First-principles data

Within r2SCAN+U, PdNiNa2F6 in P21/c, monoclinic is found to have a density ρ of 4.44 g/cm³ and an energy above the convex hull of competing phases of 7 meV/atom.
Within r2SCAN+rVV10, NaCaAs in F-43m is found to have a density ρ of 2.80 g/cm³, an energy above the convex hull of competing phases of -31 meV/atom and an E_coh of 3.18 eV per atom.
Li3SbS4 in I-42m, tetragonal was studied in r²SCAN, where its density ρ equals 2.58 g/cm³, its energy above the convex hull of competing phases equals -25 meV/atom and its E_coh equals 3.38 eV per atom.
Within r²SCAN, BaO in Cmcm is found to have a density ρ of 5.78 g/cm³, an energy above the convex hull of competing phases of 28 meV/atom and an E_coh of 5.17 eV per atom. In experiments on BaO (Fm-3m), the cohesive energy is 5.0837 eV per atom (0 K). In experiments on BaO (rock salt, Fm-3m), the density is 5.992 g/cm³ (298 K, X-ray density).